Computed values

[harmonic transition-state theory on optB88-vdW//rev-vdW-DF2] decomposition of the RuI adsorbate to Ru and I adatoms on ruthenium (0001) (remark: the same calculation in rev-vdW-DF2 missed its lab check on barriers; an earlier saddle may be higher): log10 of the backward rate constant in s⁻¹ (300 °C, per site at unit coverages) = 7.9
[harmonic transition-state theory on optB88-vdW//rev-vdW-DF2] reaction Mo((CH3)3CN)2Cl2* → Mo(CH3C(CH2)(CH3)N)((CH3)3CN)Cl2* + H* on Mo(110) precovered with 6.8 N per nm², periodic surface cell of 1.75 square nanometres (remark: the same calculation in rev-vdW-DF2 missed its lab check on clean surfaces' barriers; the surface itself rearranges; the layer rearranges into a higher form than its reference, and a lower one may exist): log10 of the backward rate constant in s⁻¹ (300 °C, per site at unit coverages) = 1.4, log10 of the reaction probability per collision from the gas (300 °C, if the layer doesn't block it) = 0.0
[harmonic transition-state theory on optB88-vdW//rev-vdW-DF2] *SiH2I2 → *SiH2I + *I on C54-TiSi2(111) (Si-terminated) (remark: the same calculation in rev-vdW-DF2 missed its lab check on barriers; it probably has a faster way to split): log10 of the backward rate constant in s⁻¹ (300 °C, per site at unit coverages) = 1.4, log10 of the reaction probability per collision from the gas (300 °C) = -2.9